DFT results

Zn/O co-substituted B1-Al$_{0.75}$Sc$_{0.25}$N (Zn on 8.33% of cation sites, O on 8.33% of anion sites), σ = 0, single SQS configuration, Al$_{32}$Sc$_{12}$Zn$_{4}$N$_{44}$O$_{4}$ by r2SCAN+rVV10 => CN_eff(Al) 5.8, mean Al bond length 2.052 angstrom, CN_eff(Sc) 5.9, mean Sc bond length 2.157 angstrom, CN_eff(Zn) 5.7, mean Zn bond length 2.148 angstrom